Simulation summary

[r²SCAN+rVV10] (0001) Mo2 O8 Rb1 Sc1 surface [P-3m1, trigonal]: IP = 6.74 eV
[DFT (r2SCAN)] (310) F1 O7 Ta3 surface [Cmmm, orthorhombic]: IP = 6.97 eV
[r²SCAN+U] YCr(BO3)2 [R-3], (10-14) surface: IP = 6.08 eV
[r²SCAN+rVV10] (10-10) Cd2 O7 Rb2 Si2 surface [P-31m, trigonal]: IP = 3.96 eV
[r²SCAN+rVV10] (100) As2 Se3 surface [Pnma, orthorhombic]: IP = 5.29 eV
[r²SCAN+U] GaMoF6 [R-3], (01-12) surface: IP = 7.92 eV
[r²SCAN+rVV10] HgZn2Te3 [Cc], (010) surface: IP = 5.30 eV
[DFT (r2SCAN)] (021) Ca1 O5 Ti2 surface [Cmcm, orthorhombic]: IP = 5.93 eV